Computed values

| Formula | Symmetry | System | Method | Calculated smallest direct gap [eV] |
|---|---|---|---|---|
| ordered Ge0.875Si0.125 | C2/m, No. 12 | (001)-plane biaxial strain: -0.5% | DFT (LDA) | 0.333 |